Within r²SCAN+rVV10, NO adsorbed on bare α-quartz SiO2(0001) with siloxane-bridge termination (molecular adsorption, coverage 0.70 nm⁻²) is found to have an adsorption-induced deformation energy of the surface of 0.00 eV, an adsorbate preparation energy of 0.00 eV, an interaction energy between the distorted adsorbate and distorted surface of -0.14 eV, a non-local van der Waals contribution to the adsorption energy of -0.08 eV, a ΔZPE of adsorption of 0.02 eV and a highest harmonic vibrational frequency of the adsorbate of 1951 cm-1. the hydrolysis of the Ge–H bond in the germanium cluster model GeH(GeH3)2–H in aqueous solution (direct mechanism in pure water, no adduct, 3 extra explicit H2O) was studied in r²SCAN-D4/SMD//B3LYP-D4 (remark: this method missed its lab check; ωB97M-V's barriers for Ge and SiGe are far above those from measured etch rates), where its Gibbs free energy barrier at 25 °C (largest rise from the reactants or any preceding minimum) equals 167.4 kJ/mol and its log10 of the reaction rate per bond in 1/s from the Eyring equation for pure water at 25 °C equals -16.5. Within PBEsol, Al located at the Σ7 (321)[-111] symmetrical tilt grain boundary in body-centred cubic Mo (solute coverage of one atom per 0.93 nm²) (remark: only its sign in r2SCAN was checked against measurements) is found to have a Rice-Wang change in work of separation per solute atom, solute at its most stable site on either fracture surface (negative if embrittling) of -0.62 eV. gaseous VBr (name: vanadium monobromide) was studied in ωB97X-D3(BJ), where its d(V–Br) equals 2.380 Å. The reaction H* + H* → H2(g) (recombinative desorption) at two bonded surface atoms (Ga-H and As-H) on otherwise clean GaAs(111)A-2×2 (1.66 nm² surface cell) was studied in rev-vdW-DF2//r²SCAN+rVV10 (remark: not checked against measurements), where its reaction energy with products at infinite separation equals -0.33 eV, its energy of reaction to the adsorbed products (desorption not included) equals -0.37 eV and its desorption energy of the gaseous product equals 0.04 eV. An inhibitor layer of isopropanol (bound by iPrOH + OH* → C3H7O* + H2O) on amorphous HfO2 with 6.7 OH/nm² (1.19 nm² supercell) was studied in HSE06-D3(BJ)//r²SCAN+rVV10 (remark: r2SCAN+rVV10 missed its lab check on layers' densities and losses; one patch of a glass that a learned potential made; the full layer is unfavourable at 200 °C and 100 Pa), where its saturation coverage, until sites run out or further molecules gain over 0.7 eV less than the first equals 5.0 molecules per nm². The reaction Si-O + HF → Si-F + H-O of one molecule with one Si-O bond in PSG with a 1:8 P:Si atomic ratio (modeled as Si32P4O74) (once the molecule has reacted with one 1.63 Å bond between the attacked Si (bonded to 4 O) and the leaving O (bonded to 2 Si, bond angle 127°), selected for its low transition state) was studied in r²SCAN+rVV10 (remark: the glass is a bond-switching model), where its net Bader charge of the silicon atom under attack equals 3.28 e, its partial charge (Bader) on the leaving O equals -1.45 e, its net atomic charge of the molecule's F from Bader analysis equals -0.85 e and its atoms-in-molecules (AIM) net charge of the transferred hydrogen equals 0.65 e. Within HSE06, Ag on Si's site next to interstitial H in diamond cubic Si (space group Fd-3m) (charge +1, spin 1/2, about C1 symmetry, nucleus: Si with 4 Si at 2.33 to 2.36 Å, 6.14 Å from the atom with the most spin) (remark: the isotropic part lacks core polarization) is found to have a smallest-magnitude principal value of the ²⁹Si hyperfine tensor of -3.67 MHz, a ²⁹Si A-tensor principal component of second-largest magnitude of -4.29 MHz and a ²⁹Si HF tensor principal value Aii (largest in magnitude) of -15.8 MHz. An O atom (bonded to 2 Ga and 1 Zn at 1.83 to 1.92 Å) in reduced-density amorphous InGaZnO4 (ρ = 5.53 g cm⁻³) (quenched sample no. 2, free of defects) was studied in r2SCAN (remark: such values missed their lab check; a learned potential made the glass), where its ¹⁷O C_Q equals 5.99 MHz and its electric field gradient asymmetry parameter equals 0.27. The reaction [C6H13S]* + MoO2Cl2 → Cl* + [C6H13S]MoO2Cl at a full inhibitor layer of hexanethiol (bound by HexSH → C6H13S* + ½ H2; 5.6 per nm²), less one molecule per cell, on clean TiN(100) surface (1.78 nm² surface unit cell, gas-phase pressure of 10 Pa) was studied in transition-state theory on optB88-vdW//r²SCAN+rVV10 (remark: not checked against measurements; a lower path may exist; from a constrained structure, not a true saddle; its electronic state is in doubt; the top may be a constrained point on the way into the layer; with estimated vibrations), where its Arrhenius activation energy for reaction from the adsorbed state (400 °C) equals 2.76 eV, its log10 of the rate constant from the adsorbed state in s⁻¹ at 400 °C equals -5.8, its log10(k_−1/s⁻¹) for the reverse step at 400 °C equals 9.7 and its log10 of the reactive sticking coefficient at 400 °C equals -3.2. Within RPBE on r²SCAN geometries, W diffusing by the vacancy mechanism in Mo2N (space group I4_1/amd) (replacing molybdenum, with a molybdenum-site vacancy as its partner) (remark: not checked against measurements; the host's order may not be its lowest; the perfect host can distort, which makes this less sure; the ideal crystal is unstable in this method; a lower path may be missing; activation energies built on it missed their lab check) is found to have an energy barrier for migration parallel to [100] of 2.46 eV and a highest transition-state energy among the impurity hops, referenced to the ground-state impurity–vacancy complex of 2.23 eV. A Ga atom (bonded to 5 O at 1.88 to 2.17 Å) in amorphous Ga2O3 (defect-free, quenched sample 3) was studied in r2SCAN (remark: such values missed their lab check; a learned potential made the glass), where its NQCC C_Q for Ga-71 equals 13.8 MHz and its electric field gradient asymmetry parameter equals 0.07. an isolated pair of neutral C and Ni atoms (lowest electronic state found, relative to the separate atoms) was studied in scalar-relativistic Hartree-Fock (remark: not checked against measurements), where its pair interaction energy at an interatomic distance of 0.8 Å equals 54.35 eV, its pair interaction energy at an interatomic distance of 0.9 Å equals 32.06 eV, its pair interaction energy at an interatomic distance of 1 Å equals 19.78 eV, its pair interaction energy at an interatomic distance of 1.1 Å equals 12.72 eV, its pair interaction energy at an interatomic distance of 1.2 Å equals 8.561 eV and its pair interaction energy at an interatomic distance of 1.3 Å equals 5.620 eV. the elementary step BH2F* + * → BHF* + H* on Rh(111) was studied in harmonic transition-state theory on optB88-vdW//rev-vdW-DF2 (remark: the same calculation in rev-vdW-DF2 missed its lab check on barriers; the path may rise further; only an estimate, as no saddle converged; further bonds break past the saddle), where its 200 °C forward rate constant, log10(k/s⁻¹) equals 12.1, its 300 °C forward rate constant, log10(k/s⁻¹) equals 12.1, its 400 °C forward rate constant, log10(k/s⁻¹) equals 12.1, its log₁₀(k_−1/s⁻¹), reverse step, per site with θ = 1 for each reacting adsorbate, T = 300 °C equals 3.9 and its log10 of the reaction probability per incident gas molecule at 300 °C equals -0.5. Within r²SCAN+rVV10, the reaction C3H8(g) → CH(CH3)2* + H* (dissociative adsorption) at two neighbouring top atoms (bare Si and bare Si) on otherwise H-covered (0001) surface of 4H-SiC (0.98 nm² surface cell) (remark: its electronic state is in doubt) is found to have a change in the transition-state energy on including ZPE, versus separated reactants of -0.19 eV, a zero-point vibrational energy (ZPVE) correction to the adsorption energy of the reactant before it reacts of -0.01 eV and a zero-point vibrational energy (ZPVE) correction to the reaction energy of the product relative to the separated reactants of -0.07 eV. Within RPBE on rescaled r²SCAN geometries, a free-standing 2.99 nm thick (0001) film of Ru (space group P63/mmc) (14 atomic layers) (remark: this method missed its lab check on elements' work functions) is found to have a work function Φ of 4.80 eV.